DFT results

Zr5TiO6 in P-6, hexagonal by WC (remark: doubtful: it includes the strain energy of another functional's geometry) → energy of mixing ΔE_mix (reference states: TiO and ZrO, both in space group P-62m) 21.48 meV per atom
ZrTi5O6 in P-6, hexagonal by PBEsol (remark: doubtful: it includes the strain energy of another functional's geometry) → energy of mixing ΔE_mix (reference states: TiO and ZrO, both in space group P-62m) 23.22 meV per atom